Simulation summary

DFT-r2SCAN gives LaAu₃Sb₂ [P-1, triclinic] a field gradient Vzz (La) of 3.65 ×10²¹ V/m², a field gradient's asymmetry (La) of 0.78, a quadrupole coupling size (La) of 18.2 MHz and a highest NQR line (La) of 3.65 MHz. DFT-r2SCAN gives La₁₂InSn₃ [P4/mmm, tetragonal] (remark: metallic, and in good metals electrons carry most of the heat) a bulk over shear modulus of 1.61, a longitudinal sound speed of 3.25 km/s, a transverse sound speed of 1.89 km/s, a mean sound speed of 2.10 km/s, a Debye temperature of 196 K and a minimum lattice thermal conductivity of 0.39 W/(m K). r²SCAN+rVV10 predicts that Sr₂CaN [Immm, orthorhombic] has a states at the Fermi level of 0.53 per eV per atom. DFT-HSE06 gives Tl₄CrI₆ [Cccm, orthorhombic] a sizes of the largest moments within atomic spheres (Cr) of 3.71 μB.